Calculations on an H atom (of a hydroxyl; nearest O at 0.973 and 1.90 Å; its O has Ga at 2.02 Å (which has 5 O), Ga at 2.03 Å (5 O)) at interstitial H (charge -1; as a hydroxyl; nearest metals Ga at 2.3 Å, Ga at 2.5 Å, Ga at 2.6 Å, Ga at 2.7 Å and Ga at 2.9 Å) in amorphous In-Ga oxide (In:Ga = 1:5) with r2SCAN meta-GGA (remark: such values missed their lab check, which had only other elements; a learned potential made the glass; metals trap two of the electrons, and in HSE06 such forms are almost never as stable as charge +1; includes a lasting rearrangement of the glass) yield a nuclear quadrupole coupling constant C_Q of ²H of 0.268 MHz and an asymmetry parameter η of the electric field gradient tensor of 0.05. Calculations on BAs (F-43m) with Zn on 6.25% of the B sites (2.3×10²¹ cm⁻³) (periodic array of neutral dopants, at the undoped r2SCAN lattice, no spin-orbit coupling) with HSE06 on r2SCAN geometries (remark: not checked against measurements) yield a M_rms·V_cell for dopant scattering of holes (q = 0.93 Å⁻¹, states 0.52 eV from Ev) of 140 eV Å³. Calculations on Si(111) slab with Cl surface coverage of 3.9 atoms per square nanometre, built from the bare (2×2) surface with adatoms and rest atoms (1.53 nm² surface cell) with r2SCAN+rVV10 (remark: from a provisional projection) yield an average ICOHP of the Cl-Si bonds for added Cl coordinated to 1 Si of -6.99 eV and a mean Cl-Si bond order (ICOBI) for added Cl bonded to 1 Si of 0.87. With RPBE, we obtain for migration of the N_{C}–Va_{C} pair in rock-salt TaC (path: the lowest for long-range travel) (remark: not checked against measurements) a migration energy of 3.46 eV. Calculations on a Zn atom occupying a Sn lattice site (Zn_{Sn}) in rutile SnO2 (P42/mnm, #136) (spin magnetic moments of 2 and 1 μB in charge states 0 and -1, respectively) with HISS (remark: the same atoms are lower as another defect; such values missed their lab check) yield an Eem^vert (e⁻ capture, initial q = 0) of 0.91 eV, a vertical electron photoionization energy of the defect in charge state -1 of 3.75 eV, a vertical photoluminescence energy for hole capture at charge -1 of 0.30 eV and a vertical photoionization energy for hole emission from charge state 0 of 3.14 eV. With TASK on r2SCAN geometries, we obtain for cubic SrTiO3 (Pm-3m) with Hf at 12.5% of the Ti positions and a dopant density of 2.1 × 10²¹ /cm³ (periodically repeated neutral dopants, lattice constants fixed at the undoped r2SCAN values, no SOC) (remark: the same calculation in HSE06 missed its lab check; forms that distort the whole host were lower) a calculated Eg(doped) − Eg(undoped), taken between host-like band edges of 0.105 eV. With r2SCAN with HSE06 band edges, we obtain for Er on Nb's site in ferroelectric LiNbO3 (R3c) (in the growth that favours it most, with chemical potentials relative to the elements of -8.53 eV for Er and -7.72 eV for Nb) (remark: the guest's 4f shell is frozen; not checked against measurements) a formation energy E_f of the defect with charge 0 for a Fermi level at the top of the valence band of 4.24 eV, a formation energy E_f of the defect with charge -2 for a Fermi level at the top of the valence band of 7.04 eV and a defect formation enthalpy with the Fermi energy at midgap of 2.01 eV. Calculations on a 6-atom Zn cluster on monolayer MoS2 (lowest heaped or upright form) with r2SCAN+rVV10 yield a smallest Zn-Zn separation within the cluster of 2.54 Å, a d_min to surface S of 2.82 Å, an overall charge state of the cluster from Bader charge analysis of 0.56 e, a ms of the cluster (Hirshfeld, net) of 0.0 Bohr magnetons and an E_adh, frozen free-cluster reference (positive = bound) of 1.33 eV. Calculations on Ca on La's site in rhombohedral LaAlO3 (R-3c) (net spin 1 μB at charge 0 and 0 μB at charge -1) with HSE06 hybrid DFT (remark: from an extrapolated curve; such values missed their lab check) yield a relaxation energy in charge state 0, from the equilibrium geometry of charge state -1 of 0.73 eV and a HR factor, q = 0, starting at the q = -1 geometry of 28. With PBEsol on HSE06 geometries, we obtain for S on O's site in monoclinic ZrO2 (P21/c) (charge -1, spin 1/2, on the O site with 3 Zr at a mean 2.09 Å, about C1 symmetry, nucleus: Zr with 7 O at 2.03 to 2.32 Å, 4.0 Å from the atom with the most spin) (remark: hardly checked against measurements for such a metal; much of the isotropic part may be the PAW potential's error; the isotropic part is numerically unsure by about 3 MHz; the orbital term is left out, and may be large; the isotropic part lacks core polarization) an isotropic hyperfine parameter a for zirconium-91 of 2.50 MHz. Calculations on an H atom (neighbours Ga at 1.61 Å (which has 3 O), Zn at 1.95 Å (3 O); nearest O at 2.84 and 2.88 Å) at an O vacancy holding two H (charge +2; as one H on metal and a hydroxyl; the missing O was bonded to 2 Ga and 1 Zn; nearest metals Ga at 1.8 Å, Zn at 2.2 Å, Ga at 2.9 Å, Zn at 3.1 Å and Ga at 3.2 Å) in amorphous Ga-Zn oxide (Ga:Zn = 1:1) with r2SCAN meta-GGA (remark: such values missed their lab check, which had only other elements; a learned potential made the glass) yield a nuclear quadrupole coupling constant C_Q of ²H of 0.074 MHz and an asymmetry parameter η of the electric field gradient tensor of 0.13. Calculations on the reaction Hf(NH3)Cp2Cl* → HfCp2Cl* + NH3* on Hf/N-terminated HfN(100) with optB88-vdW//rev-vdW-DF2 (remark: the same calculation in rev-vdW-DF2 missed its lab check) yield an energy barrier for the surface reaction from the adsorbed initial state of 0.42 eV. Calculations on a Si–Si defect pair (Si_{Y}–Si_{Y}) in cubic Y2O3 (lowest-energy configuration for each charge state) with DD-r2SCAN (remark: not checked against measurements) yield a minimum principal component of the elastic dipole tensor, charge state +2, Fermi level at the valence band maximum (positive for expansion) of -33.6 eV, an intermediate principal value of the force dipole tensor (elastic dipole, positive for dilation of the crystal) in the +2 charge state, EF at the valence band top of -27.0 eV and a highest elastic dipole principal value for the defect with charge +2, Fermi level at the top of the valence band (expansion positive) of -16.6 eV. With HSE06 hybrid DFT, we obtain for an O vacancy decorated with H and F near the interface of amorphous HfO2 on amorphous SiO2 (depth in a-HfO2 = 1.2 Å, relative to interface 1) (remark: one site in one model; shallow levels aren't counted) a stable charge state at the a-HfO2 VBM of 2 e and a most stable charge state when EF lies at the CBM of a-HfO2 of 0.00 e. With r2SCAN on HSE06 geometries, we obtain for a Bi-for-Al substitution in alpha-alumina (charge +1, spin 1/2, about C3 symmetry, nucleus: Al with 6 O at 1.82 to 2.00 Å, 3.43 Å from the atom with the most spin, mean of 3 alike) (remark: the isotropic part lacks core polarization) a ²⁷Al isotropic hyperfine coupling constant of -4.02 MHz and a ²⁷Al anisotropic hyperfine constant b (A∥ = a + 2b) of 0.43 MHz. Calculations on an isolated Ag adatom on Ru(0001) under 3% biaxial compressive strain with transition-state theory on r2SCAN+rVV10 (remark: not checked against measurements; only a scale, as the barrier is under 3 kT) yield a surface-diffusion hop rate per path, lowest-barrier direction, 25 °C of 9.7e+10 s⁻¹, a surface-diffusion hop rate per path, lowest-barrier direction, 100 °C of 1.6e+11 s⁻¹, a surface-diffusion hop rate per path, lowest-barrier direction, 250 °C of 2.7e+11 s⁻¹ and a surface-diffusion hop rate per path, lowest-barrier direction, 400 °C of 3.7e+11 s⁻¹. Calculations on the Cl adatom on CH3-precovered, Si-terminated TaSi2(10-12) (7.9 CH3 per nm²) (surface cell area 1.53 nm²) with r2SCAN+rVV10//rev-vdW-DF2 (remark: the same calculation in rev-vdW-DF2 missed its lab check on clean surfaces; the surface itself rearranges; the layer has a lower arrangement that the search missed) yield a surface binding energy of the adsorbate, Eb (negative if bound) of -3.76 eV and a coverage-induced change in adsorption energy from the clean surface (positive if weaker) of -0.04 eV. Calculations on an N atom (bonded to 2 C, and to Al of the surface) of intact adsorbed pyridine on AlN(0001) with 3/4 ML of F (1 ML = one per top-layer Al atom) (adsorbate coverage of 1.00 per nm²) with HSE06 ΔSCF on r2SCAN+rVV10 geometries (remark: not checked against measurements; the slab has an unscreened polarization field; a bond of the surface opens) yield a N 1s core-level shift vs. N bonded to 2 C in gas-phase pyridine of 1.33 eV. Calculations on gaseous SbH2(NEt2) (name: (diethylamido)dihydridoantimony) with PBE0-D3(BJ)//ωB97X-D3(BJ) (remark: not checked against measurements) yield a vertical ionisation energy (VIE) of 7.86 eV. With LDA + Kubo-Greenwood on PBEsol geometries, we obtain for Ir randomly substituted for Rh in cubic Rh (Fm-3m, #225) (concentration of 25.0 per 100 host sites, no thermal vibrations, isotropic average) (remark: the extrapolation to zero broadening is over 20% unsure; spin-orbit coupling, which is left out, would probably raise it) a residual electrical resistivity of 3.1 μΩ·cm and a residual resistivity per unit defect concentration of 0.12 μΩ cm per % of sites. Calculations on the ligand transfer F* + AlCl(CH3)2 → CH3* + AlFCl(CH3), which hands CH3 to the added Ga atom (originally bonded to 6 F) on GaF3(01-12) plus one GaF3 unit (2.01 nm² surface cell) with r2SCAN+rVV10 (remark: not checked against measurements) yield a ΔE_ads before reaction (negative if bound) of -2.34 eV, a ΔE_rxn (separated reactants → separated products) of -1.46 eV, a reaction energy from the separated reactants to the adsorbed products, before desorption of -1.69 eV and an energy to desorb the gaseous product of 0.24 eV. Calculations on a Be–Si defect pair (Be_{Ga}–Si_{In}) in CuAu-I ordered In0.5Ga0.5As (In and Ga in alternate (001) planes (the real alloy is mostly random), charge 0, C1 symmetry, local vibrational mode: the 6th highest of 6) with r2SCAN meta-GGA yield a harmonic wavenumber of 340 cm^-1 and a harmonic vibrational frequency with silicon-30 substituted for the defect's silicon-28 atom of 332 cm^-1. Calculations on Ru randomly substituted for Ta in cubic Ta (Im-3m, #229) (defect-to-lattice-site ratio 6.0:100) with r2SCAN on PBEsol geometries yield an estimated relative weight of Ta states in the Fermi-level PDOS of 97 % and an estimated relative weight of Ru states in the Fermi-level PDOS of 3 %. Calculations on the reaction Mn(acnac)* + Cl* → Mn vacancy + MnCl(acnac)(g) (acnac = 4-iminopent-2-en-2-olate) at a top Mn atom (originally bonded to 5 Cl) on MnCl2(10-14) (1.58 nm² surface cell) with RPBE//r2SCAN+rVV10 (remark: not checked against measurements) yield a desorption energy of the etching product of 0.37 eV. With HSE06 hybrid DFT, we obtain for interstitial H near the interface of Al2O3 on cation-terminated In0.5Ga0.5As(001) (7.3 Å into the In0.5Ga0.5As from interface 1, the upper cation-terminated (001) face of In0.5Ga0.5As against Al2O3, bonded to 1 As at charge +1, bonded to 1 Ga at charge -1) (remark: one site in one model) a total spin magnetisation in charge state +1 of 0.00 Bohr magnetons, a nearest-neighbor distance of the H atom, to As, charge state +1 of 1.531 Å and a net atomic charge on the H atom from IAO population analysis, charge state +1 of -0.04 e. Calculations on La on Si's site with added H near the interface of nitrided SiO2 on the polar faces of 4H-SiC (2.9 Å from interface 1 into the 4H-SiC, Si-face (0001) 4H-SiC in contact with nitrided SiO2) with HSE06 hybrid DFT (remark: one site in one model; not checked against measurements) yield an energy of the passivation reaction with atoms taken from or returned to H2 molecules, for a Fermi level in the middle of the 4H-SiC band gap (negative when exothermic) of 0.66 eV. With PBE0-D3(BJ) on r2SCAN+rVV10 geometries, we obtain for the reaction Si-O + HBr → Si-Br + H-O of one molecule with one Si-O bond in organosilicate glass (SiCOH) with one methyl group to three Si (modelled as Si30C10O55H30) (at one 1.62 Å bond picked for a low transition state, with the attacked Si bonded to 4 O, and the leaving O to 2 Si at an angle of 122° to the bond) (remark: the same calculation in r2SCAN+rVV10 missed its lab check on reaction energies; the glass is a bond-switching model; the attacked bond doesn't fully break) a ΔE_rxn (vs. free molecule + empty glass, negative = favourable) of 0.24 eV. Calculations on a surface Hf atom (bonded to 6 O, and to C of the adsorbate; 3.8 Å below the adsorbate-free surface's top heavy atom) beside intact adsorbed CF2 on amorphous HfO2 surface at a coverage of 6.7 OH per nm² (adsorbate coverage of 0.84 per nm²) with HSE06 ΔSCF on r2SCAN+rVV10 geometries (remark: its lab check passed, but had no case like this; one small patch, and a learned potential made the glass; partly dissociated, with a bond stretched by over 18%; its calibration, in a metal, may not carry over; at best metastable, as a reacted form is lower; a bond of the surface opens; less sure for a transition metal in a compound) yield a Hf 4f7/2 core-level binding energy (CLBE, from the surface's pre-adsorption vacuum level, aligned to one measured peak) of 20.49 eV. With r2SCAN meta-GGA, we obtain for an O atom (neighbours Ga at 1.86 Å (which has 4 O), Zn at 1.99 Å (3 O), Zn at 2.13 Å (4 O), In at 2.20 Å (5 O); 2.46 Å from the defect) at an O vacancy holding one H (charge 0; as H on metal; the missing O was bonded to 2 In and 2 Zn; nearest metals Zn at 2.0 Å, In at 2.1 Å, In at 2.1 Å, Zn at 3.2 Å and Zn at 3.5 Å) in amorphous InGaZnO_x (In/Ga/Zn molar ratio 5/1/3) (remark: a learned potential made the glass; it may ionize in a larger cell; this form is never the stable one in HSE06) a local s spin magnetization inside the PAW sphere of 0.005 electrons and a spin-up minus spin-down p occupancy of the atom's PAW sphere of 0.041 electrons. Calculations on the surface reaction Ir(CH2CHCH2)2(ads) + H(ads) → Ir(CH2CHCH2)(ads) + CH3CHCH2(ads) on Ir(100) with optB88-vdW//rev-vdW-DF2 (remark: this method puts whole depositions too far uphill) yield a reaction energy for separately adsorbed reactants and products of 0.24 eV. Calculations on an O atom (bonded to 3 In and 1 Ga at 1.87 to 2.35 Å) in amorphous InGaZnO_x (In/Ga/Zn molar ratio 2/1/2) (no defects, quench #6) with HSE06 on r2SCAN geometries (remark: such values missed their lab check; a learned potential made the glass) yield a ¹⁷O QCC (C_Q) of -4.60 MHz. With ωB97M-V/SMD//B3LYP-D4, we obtain for the aqueous cleavage of the Ge-O bond of GeH2(SiH3)-OH (a cluster model of SiGe) by F⁻ (3 further explicit waters, etchant at 1 mol/L, associative path) (remark: this method missed its lab check; the change with temperature is unreliable; rough, as its top isn't a saddle) a log10(k_Eyring/s⁻¹) per bond at 80 °C with 1 mol/L etchant of -1.4.